Q: What does r²SCAN-D4//ωB97X-D3(BJ) give for the gas-phase dissociation SnCl2(NMe2)2 → SnCl(NMe2)2 + Cl (remark: not checked against measurements)?
A: The BDE at 0 K is 3.42 eV.

Task: estimate the r²SCAN+rVV10 result for single Zn adatom on a free-standing pristine 1T-ZrS2 monolayer (where it lands) (remark: the spin state depends on the k-mesh).
Answer: atomic moment of zinc by Hirshfeld analysis 0.03 μB and total spin magnetic moment 2 μB